- chalcopyrite silver indium diselenide: HSE computed smallest direct gap 0.927 eV; vs experiment: band gap 1.18 eV
- Ba2LuBiO6 in Fm-3m: HSE computed smallest direct gap 3.447 eV